Simulation summary

Q: What does MS0 give for a (100)-oriented film of Sc₃SiSe (film thickness ~15 Å, plane indexed on the ordered lattice)?
A: The D(E) averaged from about 0.2 eV below to about 0.2 eV above E_F is 0.835 states/eV per atom.